Simulation summary

HISS gives TiRhPtCu in Pmmm, No. 47 a lowest optical phonon at the zone centre (negative if imaginary) of 141.8 cm⁻¹.
PET-OMat-S (machine-learned potential) gives NbRuCoGa in F$\bar{4}$3m, No. 216 a lowest optical phonon at the zone centre (negative if imaginary) of 184.0 cm⁻¹.
DFT (PBEsol) gives a nanosheet of Ge$_2$SeTe (ε$_{biax}$ = +0.75% in plane) a lowest optical phonon at the zone centre (negative if imaginary) of 60.59 cm⁻¹.
PET-OMat-S (machine-learned potential) predicts that Pr$_5$P$_4$S in Immm, No. 71 has a lowest optical phonon at the zone centre (negative if imaginary) of 70.32 cm⁻¹.